Computed values

1. WMoO6 (P4mm), neutral O vacancy (next to 1 Mo), 32-atom cell: DFT-PBE calculated max. energy gap near EF 0.302 eV, calculated gap between the highest occupied and lowest unoccupied levels 0.000 eV